Cr3GaRhV3 in R3 was studied in LDA, where its density of electronic states g(E) within roughly 0.2 eV on either side of the Fermi level equals 1.489 states/eV per atom. Within AM05, CGePb2 in R3m (uniaxial strain ε = +1.5% along [0001]) is found to have a density of electronic states g(E) within roughly 0.2 eV on either side of the Fermi level of 0.263 states/eV per atom and a Fermi velocity averaged over the Fermi surface of 5.662 10⁵ m/s. Within optB88-vdW, As2BaCu6 in P4/mmm is found to have a density of electronic states g(E) within roughly 0.2 eV on either side of the Fermi level of 0.301 states/eV per atom. Within PBEsol, CoGe2Ti2 in C2/m (at p = 15 GPa) is found to have a density of electronic states g(E) within roughly 0.2 eV on either side of the Fermi level of 0.715 states/eV per atom. Nb5Te2 in I4/mmm (-1% biaxial strain in the (001) plane) was studied in vdW-DF-cx, where its density of electronic states g(E) within roughly 0.2 eV on either side of the Fermi level equals 0.847 states/eV per atom. LaAu4Ag in F-43m was studied in PBEsol, where its density of electronic states g(E) within roughly 0.2 eV on either side of the Fermi level equals 0.511 states/eV per atom, its Hill-averaged shear modulus G_H equals 32.27 GPa, its VRH Young's modulus equals 89.28 GPa, its elastic stiffness c11 equals 166.8 GPa, its elastic stiffness c12 equals 107.9 GPa and its elastic stiffness c44 equals 34.30 GPa. PbCd4S5 in I4/mmm was studied in r2SCAN+rVV10, where its density of electronic states g(E) within roughly 0.2 eV on either side of the Fermi level equals 0.054 states/eV per atom. Within HSE06, ThCu2Sb2 in P-3m1 (+2.25% biaxial strain in the (0001) plane) is found to have a density of electronic states g(E) within roughly 0.2 eV on either side of the Fermi level of 0.065 states/eV per atom.